{"compound": "Ni₂CaSi₂", "space_group": "I4/mmm", "system": "(101) single crystal, transport along [010], fully diffuse surface scattering (p = 0)", "method": "r2SCAN + a Boltzmann size-effect model", "remark": "not checked against measurements; its bulk resistivity comes from a calculation that missed its lab check", "electrical resistivity at T = 295 K for a square cross-section interconnect line with 5 nm width [μΩ cm]": 30.2, "electrical resistivity at T = 295 K for a square cross-section interconnect line with 10 nm width [μΩ cm]": 21.9, "electrical resistivity at T = 295 K for a square cross-section interconnect line with 20 nm width [μΩ cm]": 17.7}
{"compound": "C14 Os₂Sc", "system": "(101̄1) single crystal, transport along [1̄21̄0], fully diffuse surface scattering (p = 0)", "method": "r2SCAN + a Boltzmann size-effect model", "remark": "not checked against measurements; its bulk resistivity comes from a calculation that missed its lab check; the mean free path is too short for Boltzmann transport to be reliable", "electrical resistivity at T = 295 K for a square cross-section interconnect line with 5 nm width [μΩ cm]": 137, "electrical resistivity at T = 295 K for a square cross-section interconnect line with 10 nm width [μΩ cm]": 120, "electrical resistivity at T = 295 K for a square cross-section interconnect line with 20 nm width [μΩ cm]": 112}
{"compound": "hcp Ru", "space_group": "P63/mmc", "system": "(10-10) top surface, current along [-12-10], single crystal with fully diffuse surfaces", "method": "r2SCAN + a Boltzmann size-effect model", "remark": "not checked against measurements", "electrical resistivity at T = 295 K for a square cross-section interconnect line with 5 nm width [μΩ cm]": 14.7, "electrical resistivity at T = 295 K for a square cross-section interconnect line with 10 nm width [μΩ cm]": 11.1, "electrical resistivity at T = 295 K for a square cross-section interconnect line with 20 nm width [μΩ cm]": 9.09}
{"compound": "Li", "space_group": "Im3̄m", "system": "(110) single crystal, transport along [11̄1], fully diffuse surface scattering (p = 0)", "method": "r2SCAN + a Boltzmann size-effect model", "remark": "not checked against measurements", "electrical resistivity at T = 295 K for a square cross-section interconnect line with 5 nm width [μΩ cm]": 32.0, "electrical resistivity at T = 295 K for a square cross-section interconnect line with 10 nm width [μΩ cm]": 21.8, "electrical resistivity at T = 295 K for a square cross-section interconnect line with 20 nm width [μΩ cm]": 16.1}
{"compound": "ε-Cu3Sn", "space_group": "Pmmn", "system": "(110) top surface, current along [001], single crystal with fully diffuse surfaces, with the a axis shorter than b", "method": "r2SCAN + a Boltzmann size-effect model", "remark": "not checked against measurements; its bulk resistivity comes from a calculation that missed its lab check", "electrical resistivity at T = 295 K for a square cross-section interconnect line with 5 nm width [μΩ cm]": 27.0, "electrical resistivity at T = 295 K for a square cross-section interconnect line with 10 nm width [μΩ cm]": 17.1, "electrical resistivity at T = 295 K for a square cross-section interconnect line with 20 nm width [μΩ cm]": 12.0}
{"compound": "Nb3Be2", "space_group": "P4/mbm", "system": "averaged over orientations, single crystal with fully diffuse surfaces", "method": "r2SCAN + a Boltzmann size-effect model", "remark": "not checked against measurements; its bulk resistivity comes from a calculation that missed its lab check", "electrical resistivity at T = 295 K for a square cross-section interconnect line with 5 nm width [μΩ cm]": 60.3, "electrical resistivity at T = 295 K for a square cross-section interconnect line with 10 nm width [μΩ cm]": 50.6, "electrical resistivity at T = 295 K for a square cross-section interconnect line with 20 nm width [μΩ cm]": 46.0, "electrical resistivity at T = 295 K for a square cross-section interconnect line with 50 nm width [μΩ cm]": 43.4}
{"compound": "In₂RuLi", "space_group": "Fm3̄m", "system": "(001) single crystal, transport along [110], fully diffuse surface scattering (p = 0)", "method": "r2SCAN + a Boltzmann size-effect model", "remark": "not checked against measurements; its bulk resistivity comes from a calculation that missed its lab check", "electrical resistivity at T = 295 K for a square cross-section interconnect line with 5 nm width [μΩ cm]": 29.9, "electrical resistivity at T = 295 K for a square cross-section interconnect line with 10 nm width [μΩ cm]": 20.5, "electrical resistivity at T = 295 K for a square cross-section interconnect line with 20 nm width [μΩ cm]": 15.7}
{"compound": "ScGe₂", "space_group": "Cmcm", "system": "(010) single crystal, transport along [001], fully diffuse surface scattering (p = 0)", "method": "r2SCAN + a Boltzmann size-effect model", "remark": "not checked against measurements; its bulk resistivity comes from a calculation that missed its lab check", "electrical resistivity at T = 295 K for a square cross-section interconnect line with 5 nm width [μΩ cm]": 31.2, "electrical resistivity at T = 295 K for a square cross-section interconnect line with 10 nm width [μΩ cm]": 21.8, "electrical resistivity at T = 295 K for a square cross-section interconnect line with 20 nm width [μΩ cm]": 17.3}
{"compound": "PdAl2", "space_group": "Fm-3m", "system": "(111) top surface, current along [10-1], single crystal with fully diffuse surfaces", "method": "r2SCAN + a Boltzmann size-effect model", "remark": "not checked against measurements; its bulk resistivity comes from a calculation that missed its lab check", "electrical resistivity at T = 295 K for a square cross-section interconnect line with 5 nm width [μΩ cm]": 23.5, "electrical resistivity at T = 295 K for a square cross-section interconnect line with 10 nm width [μΩ cm]": 14.7, "electrical resistivity at T = 295 K for a square cross-section interconnect line with 20 nm width [μΩ cm]": 10.2}
{"compound": "Cu2As", "space_group": "P4/nmm", "system": "averaged over orientations, single crystal with fully diffuse surfaces", "method": "r2SCAN + a Boltzmann size-effect model", "remark": "not checked against measurements; its bulk resistivity comes from a calculation that missed its lab check", "electrical resistivity at T = 295 K for a square cross-section interconnect line with 5 nm width [μΩ cm]": 34.7, "electrical resistivity at T = 295 K for a square cross-section interconnect line with 10 nm width [μΩ cm]": 24.0, "electrical resistivity at T = 295 K for a square cross-section interconnect line with 20 nm width [μΩ cm]": 18.7, "electrical resistivity at T = 295 K for a square cross-section interconnect line with 50 nm width [μΩ cm]": 15.7}
{"compound": "rock-salt SnP", "space_group": "Fm-3m", "system": "(001) top surface, current along [110], single crystal with fully diffuse surfaces", "method": "r2SCAN + a Boltzmann size-effect model", "remark": "not checked against measurements; its bulk resistivity comes from a calculation that missed its lab check", "electrical resistivity at T = 295 K for a square cross-section interconnect line with 5 nm width [μΩ cm]": 28.6, "electrical resistivity at T = 295 K for a square cross-section interconnect line with 10 nm width [μΩ cm]": 18.6, "electrical resistivity at T = 295 K for a square cross-section interconnect line with 20 nm width [μΩ cm]": 13.6}
{"compound": "Au₂Y", "space_group": "I4/mmm", "system": "(001) surface orientation, in-plane transport direction orthogonal to [100], no grain boundaries, purely diffuse surface scattering", "method": "r2SCAN + a Boltzmann size-effect model", "remark": "not checked against measurements; its bulk resistivity comes from a calculation that missed its lab check", "electrical resistivity at T = 295 K for a square cross-section interconnect line with 5 nm width [μΩ cm]": 40.7, "electrical resistivity at T = 295 K for a square cross-section interconnect line with 10 nm width [μΩ cm]": 26.5, "electrical resistivity at T = 295 K for a square cross-section interconnect line with 20 nm width [μΩ cm]": 19.2}
{"compound": "L10 InMg", "system": "(101) single crystal, transport along [010], fully diffuse surface scattering (p = 0)", "method": "r2SCAN + a Boltzmann size-effect model", "remark": "not checked against measurements; its bulk resistivity comes from a calculation that missed its lab check", "electrical resistivity at T = 295 K for a square cross-section interconnect line with 5 nm width [μΩ cm]": 14.2, "electrical resistivity at T = 295 K for a square cross-section interconnect line with 10 nm width [μΩ cm]": 9.55, "electrical resistivity at T = 295 K for a square cross-section interconnect line with 20 nm width [μΩ cm]": 7.23}
{"compound": "Heusler AlScAu₂", "system": "(111) surface orientation, in-plane transport direction orthogonal to [101̄], no grain boundaries, purely diffuse surface scattering", "method": "r2SCAN + a Boltzmann size-effect model", "remark": "not checked against measurements; its bulk resistivity comes from a calculation that missed its lab check; the phonons aren't converged; the lattice has imaginary phonons at 295 K in one or more functionals", "electrical resistivity at T = 295 K for a square cross-section interconnect line with 5 nm width [μΩ cm]": 64.1, "electrical resistivity at T = 295 K for a square cross-section interconnect line with 10 nm width [μΩ cm]": 52.8, "electrical resistivity at T = 295 K for a square cross-section interconnect line with 20 nm width [μΩ cm]": 47.4}
{"compound": "Pd₂LuSi₂", "space_group": "I4/mmm", "system": "no grain boundaries, completely diffuse surface scattering, orientation average", "method": "r2SCAN + spin-orbit coupling + a Boltzmann size-effect model", "remark": "not checked against measurements; its bulk resistivity comes from a calculation that missed its lab check", "electrical resistivity at T = 295 K for a square cross-section interconnect line with 5 nm width [μΩ cm]": 43.3, "electrical resistivity at T = 295 K for a square cross-section interconnect line with 10 nm width [μΩ cm]": 30.7, "electrical resistivity at T = 295 K for a square cross-section interconnect line with 20 nm width [μΩ cm]": 24.3, "electrical resistivity at T = 295 K for a square cross-section interconnect line with 50 nm width [μΩ cm]": 20.6}
{"compound": "B2 AlSc", "space_group": "Pm3̄m", "system": "no grain boundaries, completely diffuse surface scattering, orientation average", "method": "PBEsol + a Boltzmann size-effect model", "remark": "not checked against measurements; its bulk resistivity comes from a calculation that missed its lab check", "electrical resistivity at T = 295 K for a square cross-section interconnect line with 5 nm width [μΩ cm]": 54.1, "electrical resistivity at T = 295 K for a square cross-section interconnect line with 10 nm width [μΩ cm]": 34.5, "electrical resistivity at T = 295 K for a square cross-section interconnect line with 20 nm width [μΩ cm]": 24.5, "electrical resistivity at T = 295 K for a square cross-section interconnect line with 50 nm width [μΩ cm]": 18.7}
{"compound": "MnP-type PdSi", "space_group": "Pnma", "system": "averaged over orientations, single crystal with fully diffuse surfaces", "method": "r2SCAN + spin-orbit coupling + a Boltzmann size-effect model", "remark": "not checked against measurements; its bulk resistivity comes from a calculation that missed its lab check", "electrical resistivity at T = 295 K for a square cross-section interconnect line with 5 nm width [μΩ cm]": 44.1, "electrical resistivity at T = 295 K for a square cross-section interconnect line with 10 nm width [μΩ cm]": 29.5, "electrical resistivity at T = 295 K for a square cross-section interconnect line with 20 nm width [μΩ cm]": 22.1, "electrical resistivity at T = 295 K for a square cross-section interconnect line with 50 nm width [μΩ cm]": 17.9}
{"compound": "AlZr₂", "space_group": "I4/mcm", "system": "(101) surface orientation, in-plane transport direction orthogonal to [111̄], no grain boundaries, purely diffuse surface scattering", "method": "r2SCAN + a Boltzmann size-effect model", "remark": "not checked against measurements; its bulk resistivity comes from a calculation that missed its lab check", "electrical resistivity at T = 295 K for a square cross-section interconnect line with 5 nm width [μΩ cm]": 78.7, "electrical resistivity at T = 295 K for a square cross-section interconnect line with 10 nm width [μΩ cm]": 63.1, "electrical resistivity at T = 295 K for a square cross-section interconnect line with 20 nm width [μΩ cm]": 55.9}
{"compound": "A15 Mo3Sn", "space_group": "Pm-3n", "system": "averaged over orientations, single crystal with fully diffuse surfaces", "method": "RPBE + a Boltzmann size-effect model", "remark": "not checked against measurements; its bulk resistivity comes from a calculation that missed its lab check", "electrical resistivity at T = 295 K for a square cross-section interconnect line with 5 nm width [μΩ cm]": 38.9, "electrical resistivity at T = 295 K for a square cross-section interconnect line with 10 nm width [μΩ cm]": 28.9, "electrical resistivity at T = 295 K for a square cross-section interconnect line with 20 nm width [μΩ cm]": 24.1, "electrical resistivity at T = 295 K for a square cross-section interconnect line with 50 nm width [μΩ cm]": 21.4}
{"compound": "NiAs-type RhTe", "system": "no grain boundaries, completely diffuse surface scattering, orientation average", "method": "PBEsol + a Boltzmann size-effect model", "remark": "not checked against measurements; its bulk resistivity comes from a calculation that missed its lab check", "electrical resistivity at T = 295 K for a square cross-section interconnect line with 5 nm width [μΩ cm]": 41.0, "electrical resistivity at T = 295 K for a square cross-section interconnect line with 10 nm width [μΩ cm]": 30.7, "electrical resistivity at T = 295 K for a square cross-section interconnect line with 20 nm width [μΩ cm]": 25.7, "electrical resistivity at T = 295 K for a square cross-section interconnect line with 50 nm width [μΩ cm]": 22.9}
{"compound": "δ-HfN", "system": "(001) surface orientation, in-plane transport direction orthogonal to [110], no grain boundaries, purely diffuse surface scattering", "method": "r2SCAN + a Boltzmann size-effect model", "remark": "not checked against measurements; its bulk resistivity comes from a calculation that missed its lab check", "electrical resistivity at T = 295 K for a square cross-section interconnect line with 5 nm width [μΩ cm]": 28.2, "electrical resistivity at T = 295 K for a square cross-section interconnect line with 10 nm width [μΩ cm]": 21.4, "electrical resistivity at T = 295 K for a square cross-section interconnect line with 20 nm width [μΩ cm]": 18.2}
{"compound": "Li2RhAl", "space_group": "F-43m", "system": "averaged over orientations, single crystal with fully diffuse surfaces", "method": "r2SCAN + spin-orbit coupling + a Boltzmann size-effect model", "remark": "not checked against measurements; its bulk resistivity comes from a calculation that missed its lab check", "electrical resistivity at T = 295 K for a square cross-section interconnect line with 5 nm width [μΩ cm]": 26.0, "electrical resistivity at T = 295 K for a square cross-section interconnect line with 10 nm width [μΩ cm]": 16.7, "electrical resistivity at T = 295 K for a square cross-section interconnect line with 20 nm width [μΩ cm]": 11.9, "electrical resistivity at T = 295 K for a square cross-section interconnect line with 50 nm width [μΩ cm]": 9.16}
{"compound": "D023 ZrAl₃", "space_group": "I4/mmm", "system": "(111) surface on top, [11̄0] current flow, single-crystal, purely diffuse surfaces, Strukturbericht D0_23", "method": "r2SCAN + a Boltzmann size-effect model", "remark": "not checked against measurements; its bulk resistivity comes from a calculation that missed its lab check", "electrical resistivity at T = 295 K for a square cross-section interconnect line with 5 nm width [μΩ cm]": 28.9, "electrical resistivity at T = 295 K for a square cross-section interconnect line with 10 nm width [μΩ cm]": 19.9, "electrical resistivity at T = 295 K for a square cross-section interconnect line with 20 nm width [μΩ cm]": 14.5}
{"compound": "Au₂YSi₂", "space_group": "I4/mmm", "system": "(110) surface orientation, in-plane transport direction orthogonal to [11̄1], no grain boundaries, purely diffuse surface scattering", "method": "r2SCAN + a Boltzmann size-effect model", "remark": "not checked against measurements; its bulk resistivity comes from a calculation that missed its lab check", "electrical resistivity at T = 295 K for a square cross-section interconnect line with 5 nm width [μΩ cm]": 54.8, "electrical resistivity at T = 295 K for a square cross-section interconnect line with 10 nm width [μΩ cm]": 36.3, "electrical resistivity at T = 295 K for a square cross-section interconnect line with 20 nm width [μΩ cm]": 26.9}
{"compound": "Cu₂SrSi₂", "space_group": "I4/mmm", "system": "(100) single crystal, transport along [010], fully diffuse surface scattering (p = 0)", "method": "r2SCAN + a Boltzmann size-effect model", "remark": "not checked against measurements; its bulk resistivity comes from a calculation that missed its lab check", "electrical resistivity at T = 295 K for a square cross-section interconnect line with 5 nm width [μΩ cm]": 42.5, "electrical resistivity at T = 295 K for a square cross-section interconnect line with 10 nm width [μΩ cm]": 26.6, "electrical resistivity at T = 295 K for a square cross-section interconnect line with 20 nm width [μΩ cm]": 18.6}
{"compound": "PtLi", "space_group": "P6̄m2", "system": "(112̄0) single crystal, transport along [0001], fully diffuse surface scattering (p = 0)", "method": "r2SCAN + a Boltzmann size-effect model", "remark": "not checked against measurements; its bulk resistivity comes from a calculation that missed its lab check", "electrical resistivity at T = 295 K for a square cross-section interconnect line with 5 nm width [μΩ cm]": 106, "electrical resistivity at T = 295 K for a square cross-section interconnect line with 10 nm width [μΩ cm]": 57.6, "electrical resistivity at T = 295 K for a square cross-section interconnect line with 20 nm width [μΩ cm]": 33.6}
{"compound": "WAl₅", "space_group": "P6₃22", "system": "(0001) single crystal, transport along [112̄0], fully diffuse surface scattering (p = 0)", "method": "r2SCAN + a Boltzmann size-effect model", "remark": "not checked against measurements; its bulk resistivity comes from a calculation that missed its lab check", "electrical resistivity at T = 295 K for a square cross-section interconnect line with 5 nm width [μΩ cm]": 48.8, "electrical resistivity at T = 295 K for a square cross-section interconnect line with 10 nm width [μΩ cm]": 29.9, "electrical resistivity at T = 295 K for a square cross-section interconnect line with 20 nm width [μΩ cm]": 20.0}
{"compound": "phi-In₂Ag", "space_group": "I4/mcm", "system": "(101) single crystal, transport along [111̄], fully diffuse surface scattering (p = 0)", "method": "r2SCAN + a Boltzmann size-effect model", "remark": "not checked against measurements; its bulk resistivity comes from a calculation that missed its lab check", "electrical resistivity at T = 295 K for a square cross-section interconnect line with 5 nm width [μΩ cm]": 27.4, "electrical resistivity at T = 295 K for a square cross-section interconnect line with 10 nm width [μΩ cm]": 20.3, "electrical resistivity at T = 295 K for a square cross-section interconnect line with 20 nm width [μΩ cm]": 16.6}
{"compound": "Ta2AlC MAX phase", "space_group": "P63/mmc", "system": "averaged over orientations, single crystal with fully diffuse surfaces", "method": "RPBE + a Boltzmann size-effect model", "remark": "not checked against measurements; its bulk resistivity comes from a calculation that missed its lab check", "electrical resistivity at T = 295 K for a square cross-section interconnect line with 5 nm width [μΩ cm]": 72.4, "electrical resistivity at T = 295 K for a square cross-section interconnect line with 10 nm width [μΩ cm]": 48.1, "electrical resistivity at T = 295 K for a square cross-section interconnect line with 20 nm width [μΩ cm]": 35.8, "electrical resistivity at T = 295 K for a square cross-section interconnect line with 50 nm width [μΩ cm]": 28.7}
{"compound": "MgIn3", "space_group": "Pm-3m", "system": "(001) top surface, current in that plane and perpendicular to [100], single crystal with fully diffuse surfaces", "method": "r2SCAN + a Boltzmann size-effect model", "remark": "not checked against measurements; its bulk resistivity comes from a calculation that missed its lab check", "electrical resistivity at T = 295 K for a square cross-section interconnect line with 5 nm width [μΩ cm]": 27.5, "electrical resistivity at T = 295 K for a square cross-section interconnect line with 10 nm width [μΩ cm]": 17.5, "electrical resistivity at T = 295 K for a square cross-section interconnect line with 20 nm width [μΩ cm]": 12.5}
{"compound": "CrB-type VB", "system": "(100) surface orientation, in-plane transport direction orthogonal to [001], no grain boundaries, purely diffuse surface scattering", "method": "r2SCAN + a Boltzmann size-effect model", "remark": "not checked against measurements; its bulk resistivity comes from a calculation that missed its lab check", "electrical resistivity at T = 295 K for a square cross-section interconnect line with 5 nm width [μΩ cm]": 29.7, "electrical resistivity at T = 295 K for a square cross-section interconnect line with 10 nm width [μΩ cm]": 19.2, "electrical resistivity at T = 295 K for a square cross-section interconnect line with 20 nm width [μΩ cm]": 13.8}
{"compound": "β1-AlCu₃", "space_group": "Fm3̄m", "system": "(111) single crystal, transport along [101̄], fully diffuse surface scattering (p = 0)", "method": "r2SCAN + a Boltzmann size-effect model", "remark": "not checked against measurements; its bulk resistivity comes from a calculation that missed its lab check; the phonons aren't converged; the lattice has imaginary phonons at 295 K in one or more functionals", "electrical resistivity at T = 295 K for a square cross-section interconnect line with 5 nm width [μΩ cm]": 20.4, "electrical resistivity at T = 295 K for a square cross-section interconnect line with 10 nm width [μΩ cm]": 12.2, "electrical resistivity at T = 295 K for a square cross-section interconnect line with 20 nm width [μΩ cm]": 8.02}